Simulation summary

Crystal, Space group, Theory, Shear modulus [GPa], Young's modulus [GPa], Poisson ratio, Density [g/cm³], Bulk modulus [GPa], Universal anisotropy index (5G_V/GR + KV/KR − 6)
LaBi6O4(PO4)4, P-1, DFT (r2SCAN), 39.8, 101, 0.26, 7.06, 70.0, 0.53